crystal; functional; remark; ε(0)
amorphous Ge37As30S33; r2SCAN meta-GGA; a learned potential made the glass; 16.359
amorphous Ga0.39Sn0.36Zn0.25O1.55; r2SCAN meta-GGA; a learned potential made the glass; 13.348
amorphous InZnOx (In:Zn = 91:9); r2SCAN meta-GGA; a learned potential made the glass; 15.690
amorphous Sn0.65Hf0.28Zn0.07O1.93; r2SCAN meta-GGA; a learned potential made the glass; 15.929